Computed values

O interstitial in amorphous InGaZnO₄ (cooling rate 3 K/ps), site forming a peroxide in charge state 0, one O bonded to Ga (1.98 Å) and In (2.13 Å), the other to Zn (2.01 Å) and In (2.23 Å) by DD-PBE0 (remark: a learned potential made the glass; not checked against measurements, and a related check on crystals missed; one site in one model) -> (0/2-) transition level below the conduction band 1.37 eV, (0/2-) transition level above the valence band 2.21 eV